r2SCAN run on orthorhombic La5Ge6(010) surface in Cmmm, no. 65, outermost layer La, subsurface Ge finished: mean surface energy = 0.70 J/m², mean tensile surface stress averaged over directions = 1.3 N/m